Computed values

Crystal & System & Functional & Remark & Substitution energy (H taken from gaseous ½ H2, Si returned to solid Si) [eV] & E$_{seg}$ (vs. equivalent site 4.4 Å deep, negative when this site is preferred) [eV] \\
\hline
H substituting for one Si atom at a depth of 3.1 Å in Si-terminated C54 TiSi$_{2}$(111) & axes a < b < c, H sits at the side of the vacancy, whose formation is included & RPBE on rescaled rev-vdW-DF2 geometries & the same calculation in rev-vdW-DF2 missed its lab check on pure metals; the clean surface is partly reconstructed & 1.55 & -0.37 \\